Calculated properties

Task: estimate the DFT (r2SCAN) result for the (1 0 0) face of VO2 in I4/m (15.0 Å film).
Answer: surface energy 0.55 J/m²

Q: What does DFT (r2SCAN) give for a S dopant on a Se site (S_Se) in Sc3Bi2Se in C2/m (1 in 6)?
A: The lattice constant a is 7.122 Å, the lattice constant b is 12.30 Å, the lattice constant c is 7.156 Å, the mean distance from the doped site to its 6 nearest neighbours is 2.724 Å and the change in volume per atom is -0.728 %.

Q: What does hybrid DFT (HSE06) give for the (1 0 0) face of ordered Mg0.4Hg0.2Zn0.4Te in Imm2 (6.7 Å film)?
A: The ionization potential is 5.82 eV.

Q: What does DFT (PBEsol) give for Zr3TiMoC4 in Cm?
A: The formation energy is -0.71 eV per atom.

Task: estimate the DFT (PBEsol) result for Bi substituting for Sn (site 2 of 4) in SnGe2 in Pmm2 (1 in 8).
Answer: density of states within about 0.4 eV of the Fermi level 0.210 states/eV per atom

Task: estimate the hybrid DFT (HSE06) result for an In dopant on a Bi site (In_Bi) in YbAgBi in P63mc (1 in 12) (remark: doubtful: it includes the strain energy of another functional's geometry).
Answer: substitution energy 1.11 eV

Task: estimate the HSE12s result for the (0 1 0) face of ordered In0.5Al0.5As0.25Sb0.75 in P1 (11.0 Å film) (remark: doubtful: it includes the strain energy of another functional's geometry).
Answer: surface energy 0.52 J/m²

Task: estimate the PET-OMAD-S+D3(BJ) (machine-learned potential) result for Ba2MgH6 in P-3m1.
Answer: volume 13.0 Å³ per atom

Task: estimate the hybrid DFT (HSE06) result for a neutral La interstitial in LaHf2Ir2 in I4/mmm (25-atom cell).
Answer: density of states within about 0.4 eV of the Fermi level 0.560 states/eV per atom

Q: What does DFT (PBEsol) give for the (10-11) face of AlB2 in P6/mmm (10.2 Å film)?
A: The work function is 4.36 eV.

Task: estimate the BEEF-vdW result for a neutral missing Mn atom (v_Mn) (4-fold site) in cubic quadruple perovskite LaMn7O12 (40-atom cell, from the pure elements) (remark: doubtful: it includes the strain energy of another functional's geometry).
Answer: formation energy 2.73 eV

Task: estimate the DFT (PBEsol) result for a neutral missing Hg atom (v_Hg) (site 3 of 3) in Cd3Hg3S5Te in P3m1 (36-atom cell, from the pure elements).
Answer: formation energy 2.19 eV